DFT results

Task: estimate the r2SCAN result for Laves phase CsBi2.
Answer: V/N 38.7 Å³/atom

Task: estimate the SCAN result for rock-salt VO.
Answer: longitudinal velocity of sound 7.51 km s⁻¹, shear-wave speed 4.11 km s⁻¹ and Debye temperature (Θ_D) 609 K
Measurements on it find a Debye temperature of 614 K.

Q: What does AM05 give for chalcopyrite CuAlSe2 (I-42d)?
A: The a is 5.572 Å and the lattice constant c is 11.044 Å.
In experiments on CuAlSe2 (I-42d), a = 5.61 Å (298 K).

Task: estimate the PBE0 result for BaHgS2 (Pmc21) (lattice parameters and atomic positions from r2SCAN+rVV10).
Answer: computed E_gap 2.60 eV